PBE+D3(BJ) gives NbS2Se2V [P3m1] (in the MoNbS2Se2 lattice) a density of states within about 0.2 eV of the Fermi level of 0.620 states/eV per atom, a spin polarisation near the Fermi level of -17.30 % and a largest spin moment on one atom of 0.805 μB.
LDA predicts that CaNb2O6Ta [Amm2] has an energy of formation of -2.65 eV per atom.
revPBE gives Al2InN4Sc [Pm] (+2.4% [010] uniaxial strain) a calculated smallest direct gap of 2.312 eV.
r2SCAN predicts that N3NbTi2 [Immm] ((001) plane strained biaxially by +0.75%) has a lattice constant a of 3.051 Å, a lattice constant b of 4.336 Å, a lattice constant c of 9.106 Å, a density of 6.359 g/cm³, a mean distance to the nearest neighbour of 2.127 Å and a shortest distance from Nb to its first shell of neighbours of 2.168 Å.
PET-OMat-S (machine-learned potential) gives HfO8Zr3 [Amm2] ((010) plane strained biaxially by +1%) a volume of 11.6 Å³ per atom.
When GeS (Pnma) is measured, the formation enthalpy is -69 kJ/mol (298 K). PBEsol predicts that rock-salt GeS [Fm-3m] (remark: doubtful: it includes the strain energy of another functional's geometry) has an energy of formation of -0.29 eV per atom.
LDA gives Al2AsBN4 [Cm] (at p = 6 GPa) a calculated smallest direct gap of 1.845 eV.
PBE predicts that MoRe3S4Te4 [R3m] (+3% biaxial strain in the (0001) plane) has a density of states within about 0.4 eV of the Fermi level of 0.270 states/eV per atom, an energy relative to the unstrained cell of 14.88 meV/atom and a mean in-plane stress, positive in tension of 3.453 GPa.
PET-MAD-S 1.6 (machine-learned potential) predicts that GaO6Pb2Sb [P4/mmm] has a bulk modulus of 167 GPa.
PBEsol gives FeB-type TiSi [Pnma] (+3% biaxial strain in the (001) plane) a density of states within about 0.2 eV of the Fermi level of 0.311 states/eV per atom, an energy relative to the unstrained cell of 25.32 meV/atom and a mean in-plane stress, positive in tension of 8.778 GPa.
PBEsol predicts that BiK2NbO6 [Fm-3m] (in the K2TaNbO6 lattice) has a mean distance to the nearest neighbour of 2.127 Å and a mean distance from the Bi site to its 6 nearest neighbours of 2.048 Å.
r2SCAN gives CoFe3NiPd [Amm2] a density of states within about 0.2 eV of the Fermi level of 0.801 states/eV per atom, a spin polarisation near the Fermi level of -65.81 % and a largest spin moment on one atom of 3.056 μB.